Simulation summary

Compound  Symmetry  Theory  Result
HfRhSi2  Pnma  r²SCAN  mean Bader charge on hafnium atoms 1.59 e; mean Bader charge on rhodium atoms -1.24 e; mean Bader charge on silicon atoms -0.18 e
BaPd4Ge4  I4/m  r²SCAN  nearest-neighbour bond length d(Pd–Ge) 2.50 angstrom; nearest-neighbour bond length d(Ba–Ge) 3.41 angstrom